We ran r2SCAN meta-GGA on Si at the Σ11 (113)[1-10] symmetric tilt grain boundary of fcc Ir (area per solute atom of 0.86 nm²) (remark: not checked against measurements) and found that its E(solute at its as-cleaved free-surface site) − E(solute on a substitutional site in bulk Ir) is -1.36 eV.